First-principles data

r2SCAN on HSE06 geometries gives B on Si's site next to interstitial Mn in diamond cubic Si (space group Fd-3m) (charge 0, spin 2, about Cs symmetry, nucleus: Si with 4 Si at 2.35 to 2.46 Å and 1 Mn at 2.46 Å, 2.46 Å from the atom with the most spin, mean of 2 alike) (remark: the isotropic part lacks core polarization) an isotropic ²⁹Si hyperfine coupling a of 1.89 MHz and an axial ²⁹Si hyperfine coupling b (A∥ = a + 2b) of 1.68 MHz.